Compound  Symmetry  System  Theory  Remark  Result  lab value
rhombohedral Ag₂Cu₅  R3̄m  (101̄1) facet, thickness t = 11.5 Å  vdW-DF2  -  DOS near E_F (about ±0.2 eV) 0.302 states/eV per atom  -
tetragonal ordered IrRhZnAl₀.₅In₀.₅  P4̄2m  -  DFT-HSE06  -  atomic volume 14.2 Å³ per atom  -
tetragonal Au₂Zn₂In  I4/mmm  Ge substituting for In (Ge_In), 1 of 5 replaced  WC  doubtful: it includes the strain energy of another functional's geometry  substitutional energy 0.58 eV  -
monoclinic Pt₂Ni₃CuAl₆  Cm  -  r2SCAN+rVV10  -  DOS near E_F (about ±0.4 eV) 0.297 states/eV per atom  -
monoclinic Co₆Pd₂Ni  C2/m  -  DFT-PBEsol  -  average distance from Pd to its 12 nearest neighbors 2.565 Å  -
PtAg3  -  (010) film, about 8 Å thick ({110} on the underlying cubic axes), with Au for the outermost Ag  DFT-PBEsol  -  DOS near E_F (about ±0.2 eV) 0.328 states/eV per atom  -
tetragonal ordered TiCrAl₃.₅Ga₂.₅  I4̄2m  -  DFT-PBEsol  -  DOS near E_F (about ±0.4 eV) 0.454 states/eV per atom; spin polarisation near the Fermi level 6.55 %; maximum local spin moment 1.775 Bohr magnetons  -
tetragonal Y₂HfN₃  I4/mmm  Bi substituting for Y (Bi_Y), 1 of 10 replaced  r2SCAN-L  -  DOS near E_F (about ±0.4 eV) 0.186 states/eV per atom  -
monoclinic Ba₆IrO₂  C2/m  La substituting for Ba (La_Ba) (next to 3 O), 1 of 18 replaced  DFT-r2SCAN  -  substitutional energy -0.72 eV  -
Ta5CN4  P-6m2  neutral C vacancy, 40-atom cell  DFT-HSE06  -  DOS near E_F (about ±0.4 eV) 0.177 states/eV per atom  -
cubic Sc₄Os₇Ge₆  Im3̄m  neutral missing Os atom (v_Os) (6-fold site), calculated in a cell of 34 atoms  DFT-PBEsol  -  DOS near E_F (about ±0.4 eV) 0.677 states/eV per atom  -
SrHfP2  R3m  (11-20) surface, 7.6 Å film  DFT-HSE06  -  ionization energy 3.79 eV  -
cubic LiLuNiSn  F4̄3m  -  HISS  -  calculated largest gap near E_F 0.510 eV; calculated energy gap between occupied and unoccupied states 0.510 eV  -
monoclinic Sc₆SeS₅  C2/m  (010) facet, thickness t = 11.0 Å  DFT-PBEsol  -  electron work function 2.97 eV  -
orthorhombic CaGaAl₂  Pnma  (001) facet, thickness t = 5.6 Å  DFT-PBEsol  doubtful  electron work function 3.85 eV  -
monoclinic Ba₂N₂F  C2/c  -  r2SCAN+SOC  doubtful: it includes the strain energy of another functional's geometry  formation energy per atom -1.71 eV atom⁻¹  -
tetragonal MoCoNi₂  I4/mmm  (100) facet, thickness t = 7.0 Å  DFT-HSE06  -  DOS near E_F (about ±0.2 eV) 0.521 states/eV per atom  -
rhombohedral Bi₂Se₃  R3̄m  -  HSE06+D3(BJ)  -  calculated largest gap near E_F 0.867 eV; calculated energy gap between occupied and unoccupied states 0.867 eV  band gap = 0.27 eV (tetradymite, 298 K)
Nb2O5  P-1  Ge substituting for Nb, 1 in 8  DFT-r2SCAN  -  total magnetic moment per cell 1 Bohr magnetons; maximum local spin moment 0.783 Bohr magnetons  -
orthorhombic CsKAgSb  Ama2  -  DFT-HSE06  -  calculated E_g (direct) 1.840 eV  -
In3GaSe3S  -  Pb substituting for Ga in a sheet, 1 in 4  r2SCAN+rVV10  -  substitutional energy 1.40 eV  -
monoclinic ScTeSe₄  C2/m  two-dimensional crystal, 2-layer-thick film  r2SCAN+D3(BJ)  -  DOS near E_F (about ±0.2 eV) 0.501 states/eV per atom  -
pyrite-type PbO₂  -  Cl substituting for O (Cl_O), 1 of 16 replaced  DFT-r2SCAN  -  length of lattice vector a 5.466 Å; mean dopant–neighbour distance over the 3 closest atoms 2.608 Å; atomic volume change ΔΩ/Ω_0 5.395 %  -
cubic BN  F4̄3m  Cd substituting for B (Cd_B), 1 of 27 replaced  MACE-MPA-0 (machine-learned potential)  -  substitutional energy 11.27 eV  -